Calculated properties

compound & system & theory & remark & result \\
\hline
Zn at the Σ11 (113)[1-10] symmetric tilt grain boundary of fcc Rh & solute concentration at the boundary of 1 atom/0.84 nm² & DFT-PBEsol & the same calculation in r2SCAN missed its lab check & segregation energy at the most stable site, relative to a substitutional site in bulk Rh (negative = favorable segregation) -0.16 eV \\
solute P at the coherent Rh(111)/Ru(0001) heterointerface & 0.75 nm² of interface per solute atom, supercell with 1:1 surface cells, rotation angle 0°, in-plane strains in Ru of -0.6% and -0.6% & DFT-r2SCAN & not checked against measurements; an idealized interface, with no sites tried inside the Ru & segregation energy at the most stable site, relative to a substitutional site in bulk Rh (negative = favorable segregation) -0.02 eV \\
W at the Rh/β-Si3N4 coincidence phase boundary, (111) plane of Rh against (0001) plane of β-Si3N4 & 1.56 nm² of interface per solute atom, surface cell ratio 25:3, relative rotation 30°, residual Si3N4 strain 2% / 2% & RPBE & not checked against measurements; an idealized interface, with no sites tried inside the Si3N4 & segregation energy at the most stable site, relative to a substitutional site in bulk Rh (negative = favorable segregation) -0.23 eV \\
interfacial P in the Rh(111)/Ta-TaN(0001) coincidence interface (Ta-terminated TaN, WC structure type) & substituting on the most compressed Rh site, one solute atom per 1.00 nm², matched at 16:13 surface cells, rotated by 13.9°, TaN strained by 1.5% and 1.5% & DFT-r2SCAN & not checked against measurements; an idealized interface, with no sites tried inside the TaN & solute segregation energy, referenced to a substitutional site in bulk Rh (negative values favour segregation) -0.22 eV \\
Co at the Rh/TiN coincidence phase boundary with (111) planes facing each other and Ti-terminated TiN & 1.00 nm² of interface per solute atom, surface cell ratio 16:13, relative rotation 13.9°, residual TiN strain -0.4% / -0.4% & RPBE & not checked against measurements; an idealized interface, with no sites tried inside the TiN & segregation energy at the most stable site, relative to a substitutional site in bulk Rh (negative = favorable segregation) -0.04 eV \\
interfacial Ta in the Rh(111)/Al2O3(0001) coincidence interface (alpha polymorph of Al2O3, Al-terminated) & substituting on the most compressed Rh site, one solute atom per 0.75 nm², matched at 3:1 surface cells, rotated by 30°, Al2O3 strained by -2.2% and -2.2% & DFT-r2SCAN & not checked against measurements; an idealized interface, with no sites tried inside the Al2O3; the cell's two interfaces act on each other across the thin layer; the host has moments that may be an artifact & solute segregation energy, referenced to a substitutional site in bulk Rh (negative values favour segregation) 0.22 eV \\
Si at the Rh(111)/bilayer graphene coincidence interface & solute coverage of one atom per 0.81 nm², surface unit cells matched 13:16, relative rotation 13.9°, -1.6% and -1.6% strain on graphene & RPBE+D4 & not checked against measurements; an idealized interface, with no sites tried inside the graphene & segregation energy at the most stable site, relative to a substitutional site in bulk Rh (negative = favorable segregation) -0.51 eV \\